Calculated properties

- clean Si(111)-2×2 with adatoms, band of the twist of SiH2 bonded to two Si (mixed with the rock of SiH3 bonded to Si; one mode per cell) at the reacting site after the step Si2H6(g) → Si2H5* + H* (at an adatom and the nearest rest atom (bare Si and bare Si)), 1.5 nm² cell: rev-vdW-DF2 (remark: the product may have lower forms) ν̃_harm 650 cm^-1
- amorphous SiO₂ with 4.1 OH/nm², band of the bend of OH bonded to Si (mixed with the Si-O stretch of OH bonded to Si; motion of the slab's own bonds; the lower in wavenumber of 2 such; one mode per cell) at the reacting site before the step O-H* + Si2Cl6 → O-Si(SiCl3)Cl2* + HCl (SiCl3 = trichlorosilyl), computational cell 1.5 nm² in area: r²SCAN+rVV10 (remark: such values missed their lab check in r2SCAN+rVV10; one small patch, and a learned potential made the glass; less sure, as it couples to atoms that were held) ν̃_harm 830 cm^-1
- hydroxylated m-HfO₂(1̄11) surface (OH coverage: 2.3 nm⁻² terminal, 2.3 nm⁻² bridging), band of the bend of OH bonded to two Hf (the highest in wavenumber of 4 such; one mode per cell) at the reacting site before the step (O)2HfCl2* + H2O → (O)2HfCl(OH)* + HCl (earlier: HfCl4 binds at O-H and loses Cl as HCl, then the grafted group loses Cl as HCl to another O-H), computational cell 1.3 nm² in area: PBEsol (remark: such values missed their lab check in r2SCAN+rVV10) ν̃_harm 1121 cm^-1
- β-Si₃N₄(0001) with NH₂ and NH coverages of 6.0 and 6.0 nm⁻², band of the antisymmetric N-H stretch of weakly hydrogen-bonded NH2 bonded to Si (the lower in wavenumber of 2 such; one mode per cell) at the reacting site after the step Mo(CO)6 → Mo(CO)5* + CO, computational cell 1.5 nm² in area: rev-vdW-DF2 (remark: such values missed their lab check in r2SCAN+rVV10; the product may have lower forms) ν̃_harm 3492 cm^-1